{"formula": "rutile TiO2 with 1 Al for Ti and 1 Ta for Ti in 8 formula units", "case": "lowest arrangement found, (001) film at +2% biaxial strain, space group Cm, the ideal rutile cell's axes a ≤ b", "xc": "PBEsol on r²SCAN+rVV10 geometries", "remark": "not checked against measurements", "mean Born effective charge Z*aa of Ta [e]": 6.76, "⟨Z*bb⟩ of Ta [e]": 6.76, "mean Z*cc(Ta) [e]": 8.61, "mean Born effective charge Z*aa of O [e]": -2.74, "⟨Z*bb⟩ of O [e]": -2.74, "mean Z*cc(O) [e]": -3.40}